DFT results

## K4TlVMo2O12 [P-1]
r²SCAN results
incompressibility: 28 GPa

## Hf₂N₃Y₂ [#166]
r²SCAN results
incompressibility: 180 GPa